Computed values

compound & space group & system & functional & remark & result & expt. \\
\hline
Cu2MgO4 & I41/amd & - & PET-MAD corrected by r2SCAN+U, by classical dynamics & an upper limit & log₁₀ D*(O) (value or upper bound, 1200 K, 2% O vacancies, MD with a DFT-corrected MLIP) -7.69 cm²/s; log₁₀ of the 1200 K O ionic conductivity σ (O vacancy fraction 2%, may be an upper limit) -2.19 log₁₀ of S/cm & - \\
orthorhombic YCuSe$_2$ & Pnma & - & DFT (r2SCAN) & - & acceptor ionisation energy in the hydrogen-like model 49.3 meV; a$_B$* of a hydrogen-like acceptor 9.6 angstrom; static permittivity ε$_s$ in the screened Coulomb potential of a point charge 15.2 & - \\
orthorhombic Mg$_2$SnS$_4$ & Pnma & - & hybrid DFT (HSE06) & - & calculated energy gap 3.25 eV & band gap = 2.05 eV (orthorhombic, approximate) \\
tetragonal La$_2$ThV$_2$N$_6$ & I4/mmm & - & DFT (r2SCAN) & - & heat of formation -1.61 eV atom⁻¹ & - \\
half-Heusler NbCoGe & - & - & Slack's formula on r2SCAN's elastic constants & - & lattice thermal conductivity estimated with the Slack equation at 300 K 43.8 W m⁻¹ K⁻¹ & - \\
Na2Mg2Zr6In2N3 & P-3m1 & - & DFT (r2SCAN) & - & total magnetic moment per atom 0.00 Bohr magnetons per atom & - \\
triclinic La$_8$PdTa$_6$MoO$_{32}$ & P1 & - & r2SCANh & - & calculated minimum direct energy gap 1.83 eV; calculated band gap including spin-orbit coupling 1.81 eV; crystal density 7.46 g/cm³; decomposition energy ΔE$_d$ (compound minus competing phases) 30 meV/atom & - \\
orthorhombic NaLiS & Pnma & - & DFT (r2SCAN) & - & total magnetic moment per atom 0.00 Bohr magnetons per atom & - \\
CaIn2S4 & Fddd & - & r2SCAN+rVV10 & - & elastic shear modulus 19 GPa; E 51 GPa & - \\
monoclinic Ti$_2$GaAl$_4$Ge & C2/m & - & DFT (PBEsol) & - & K$_0$ 115 GPa & - \\
cubic V$_4$Mn$_3$Al & Im$\bar{3}$m & - & DFT (r2SCAN) & - & heat of formation -0.17 eV atom⁻¹ & - \\
Fe2P & P-62m & (11-21) surface & DFT (r2SCAN) & - & surface energy 1.41 J/m2 & - \\